First-principles data

## barium manganese trioxide (P6$_{3}$mc), in the ferromagnetic phase
PBEsol+U results
largest single-site spin moment (m$_{max}$): 2.650 Bohr magnetons
experiment: BaMnO3 (hexagonal, P63/mmc): ordered moment 3 μB (for Mn, 1.8 K)

## cubic PbTiO3 (Pm-3m), started as Pmmm
HSE06 results
computed energy gap: 2.6 eV

## InAl$_{2}$As$_{3}$ (Cmc2$_{1}$)
PBEsol results
computed energy gap: 0.9 eV

## Ge3Si (P-4m2), +2% uniaxial strain along [001]
rev-vdW-DF2 results
ΔE vs. the undeformed cell: 2.724 meV per atom
axial stress under uniaxial loading (tensile positive): 1.918 GPa

## Ti$_{4}$Co$_{7}$Ge$_{3}$Si$_{3}$ (R3m), -3% biaxial strain parallel to (0001), zero out-of-plane strain
r²SCAN results
remark: doubtful: the average over energy may be far from the value at the Fermi level itself, and can even change the other way
D(E) averaged from about 0.4 eV below to about 0.4 eV above E$_{F}$: 0.689 states/eV per atom

## BaHg (Pm-3m), +1% isotropic strain within the (001) plane
PBE results
atomic volume: 38 Å³/atom

## Mg$_{3}$HgSTe$_{3}$ (P3m1)
PBEsol results
lattice constant a: 4.453 Å
c-axis lattice parameter: 14.32 Å
crystallographic density D$_{x}$: 4.646 g/cm³
average distance from each atom to its closest neighbor: 2.658 Å

## TiSSe (P6$_{3}$mc), constrained to the SnSSe lattice
PBE+D3(BJ) results
computed energy gap: 0.2 eV

## BaSr$_{2}$Mn$_{2}$O$_{6}$ (I4/mmm)
PBE+U results
magnetic moment per atom: 0.7 μB per atom

## CGeSi$_{4}$ (Imm2)
PET-MAD-S 1.6 (machine-learned potential) results
formation energy: 0.2 eV per atom

## YScSi2O7 (C2)
PBE results
crystallographic density D$_{x}$: 3.662 g/cm³
average distance from each atom to its closest neighbor: 1.739 Å
lattice constant a: 6.748 Å
unit-cell parameter b: 8.768 Å
c-axis lattice parameter: 4.731 Å
interaxial angle β in the conventional cell: 101.9 degrees

## NaTl-type lithium aluminide, at 5 gigapascals
PBEsol results
computed energy gap: 0.0 eV
experiment: LiAl (NaTl type, Fd-3m) at ambient pressure: band gap 0 eV (metallic, no gap)